{"compound": "W4Ta7Mo5", "space_group": "P-43m, No. 215", "method": "PET-OMat-S (machine-learned potential)", "shear modulus (Hill average) [GPa]": 72.17, "Young's modulus (Hill average) [GPa]": 196.4, "highest zone-centre vibration of the computed cell [cm⁻¹]": 225.9, "energy of mixing from WMo3 and WTa3 in the Fm-3m structure [meV/atom]": -107.7, "Poisson's ratio (Hill average)": 0.360, "longitudinal speed of sound in a polycrystal [km/s]": 4.647}